Computed values

1. an As vacancy with added 2 H near the interface of Al2O3 on As-terminated GaAs(001), 0.7 Å into the GaAs from interface 1, the upper As-terminated (001) face of GaAs against Al2O3: TASK (remark: one site in one model; one charge is only metastable; the same calculation in HSE06 missed its lab check) ε(0/-1) − E_VBM, GaAs -0.15 eV